compound; system; functional; remark; length of the breaking C-H bond in the transition state [Å]; transition-state imaginary-mode wavenumber with immobile slab atoms, sign dropped [cm⁻¹]; net Bader charge of the adsorbate at the transition state [e]; change in forward activation energy on including zero-point energy [eV]
the reaction CpH* → (Cp)* + H* on Si-terminated HfSi(210) (axes b < c < a); -; rev-vdW-DF2; the saddle is mainly another motion than the bond's breaking; 1.13; 199; -0.40; -0.03
reaction Ni(CH2CHCH2)(Cp)* → Ni(cyclo[CCHCHCHCH])(CH2CHCH2)* + H* on Ni/Si-terminated NiSi(111) precovered with 1.7 CH2CHCH2 per nm²; surface cell area 1.16 nm²; rev-vdW-DF2; the barrier may be far too high, as the path may not begin at the reactant's lowest pose; 1.54; 847; -1.42; -0.19